Simulation summary

Hf1 O5 Y2 (space group Cmcm) by r²SCAN => largest Hf–ligand distance in the first coordination shell 2.162 Å